Crystal & Space group & Case & Functional & Remark & Result \\
\hline
elementary step SiHI3* → SiHI2* + I* on δ-phase Ni2Si(100) in the b < a < c axis setting (Ni termination) with Si pre-adsorbed at 15.3 per nm² & - & A = 1.05 nm² & rev-vdW-DF2 & - & transition-state Si–I bond length for the bond being broken 2.65 Å; magnitude of the TS imaginary frequency with the slab atoms held fixed 33 cm⁻¹; net adsorbate charge at the transition state from Bader analysis -0.15 e; ZPE correction to the forward barrier -0.03 eV \\
TiSi (titanium monosilicide) & No. 62 & Re diffusion by exchange with a vacancy, on the Ti site, paired with a V_Ti, axes b < c < a & DFT-r2SCAN & - & net Bader charge of the Re atom in the transition state -0.81 e; local magnetic moment on Re in the transition state 0 μ_B; relaxation volume at the saddle point 4.9 Å³; shortest Re-Si interatomic distance at the saddle point 2.32 Å; shortest Re-Ti interatomic distance at the saddle point 2.55 Å \\
reaction CH3OH* → CH3* + OH* on Ru(0001) precovered with 1.3 hfac per nm² & - & 1.59 nm² cell, hfac: hexafluoroacetylacetonate & rev-vdW-DF2 & this method missed its lab check on clean surfaces' barriers; the barrier may be too high, as the path starts above the reactants' lowest state & activation energy (Ea) relative to the adsorbed reactant state 2.09 eV; Ea of the reverse step, with the products adsorbed apart as the reference 2.81 eV; energy of the activated complex relative to the reactant in the gas phase 0.90 eV \\
near-interfacial nitrogen vacancy in the HfO2/GaN(0001) system & - & 1.5 Å into the GaN from interface 1, the Ga face, (0001), of GaN against HfO2, at a site bonded to 4 Ga, Fermi level at the VBM of GaN, against N2 molecules & HISS & one site in one model; not checked against measurements & ΔHf (q = 0) 4.41 eV; ΔHf (q = -1) 7.57 eV \\
Mo3Si (trimolybdenum silicide) & No. 223 & Re impurity, Δμi ≤ 0 and vacancy E_f ≥ 0 as the only bounds on the rich limits, no limits from other compounds & PBEsol on r2SCAN geometries & the same calculation in r2SCAN missed its lab check & Mo-rich equilibrium activation enthalpy of diffusion via V_Mo, with its most stable site as the zero of energy 5.21 eV; equilibrium activation energy for diffusion by the Mo vacancy mechanism, relative to its most stable site (Si-rich limit) 4.72 eV \\
clean (001) face of HfO2 in the monoclinic phase & - & Co atom (bonded to 7 C, and to 2 Hf of the surface) of intact adsorbed CoCp(CO)2, 0.95 nm⁻² coverage & r2SCAN on r2SCAN+rVV10 geometries & the surface is metastable, as it has a lower form; a bond of the surface opens & Bader charge on Co in the ground state 0.32 e; atoms-in-molecules (AIM) charge on Co with the core vacancy present and its charge counted 0.25 e; screening electrons gained by the adsorbate with the core hole (Bader count, which overstates charge transfer) 0.40 \\
interstitial S in the subsurface of Co/Si-terminated CoSi2(110) & - & 1.2 × 10¹⁴ S atoms/cm², most stable position in the 2.15–4.3 Å depth range & RPBE on rescaled rev-vdW-DF2 geometries & the same calculation in rev-vdW-DF2 missed its lab check on pure metals; a host atom moved far off its site & energy of absorption of sulfur with respect to gaseous H2S minus H2 (negative when exothermic) 3.75 eV; ΔE vs. S(ads) 4.60 eV \\
InGaZnO4 (indium gallium zinc oxide) & No. 10 & Ga(Zn)-Va(In) pair, ordered cation arrangement, at the In site with 6 O nearest neighbours, mean distance 2.19 Å, net magnetization 1 μB in charge state +1 and 2 μB in charge state 0, metastable structure in charge state +1 & HISS & may be a broken-symmetry spin state; one charge is never the lowest (negative U); the same atoms are lower as another defect & generalised configuration coordinate offset ΔQ between the +1 and 0 charge states 3.58 amu^½ Å; ΔR_max between charge states +1 and 0 0.23 Å \\
bare Ag(111) & - & ordered monolayer of the thiol C7H8S (R-SH → RS* + ½ H2, R = benzyl) & rev-vdW-DF2 & this kind of calculation missed its lab check; without the metal adatoms that real thiolates bind & most favourable monolayer density in terms of energy per molecule (of 3.47, 3.97 and 4.63) 4.63 molecules/nm² \\
reaction of WHCl4 with H2 to form WH2Cl3 and HCl in the gas phase & - & - & PBE0-D3(BJ)//ωB97X-D3(BJ) (ωB97X-V for some structures) & the same calculation in ωB97M-V missed its lab check on activation energies; strong spin-orbit coupling is left out & activation enthalpy at 298 K relative to the separated reactants on the doublet surface 78.1 kJ/mol \\
reaction cyclo[C(CH)CCCHCH]* → cyclo[CCCCHCH]* + CH* on Al-terminated D023-ZrAl3(110) & - & - & optB88-vdW//rev-vdW-DF2 & the same calculation in rev-vdW-DF2 missed its lab check & activation energy (Ea) relative to the adsorbed reactant state 1.63 eV \\
Ga2O3 (amorphous) & - & H atom (neighbours Ga at 1.67 Å (which has 4 O), Ga at 1.72 Å (4 O); nearest O at 2.45 and 2.56 Å) at an O vacancy holding one H (charge +1; as H on metal; the missing O was bonded to 3 Ga; nearest metals Ga at 1.7 Å, Ga at 2.1 Å, Ga at 2.3 Å, Ga at 3.3 Å and Ga at 3.3 Å) & HSE06 on r2SCAN geometries & such values missed their lab check, which had only other elements; a learned potential made the glass & NQCC C_Q for ²H 0.087 MHz; η (EFG) 0.22 \\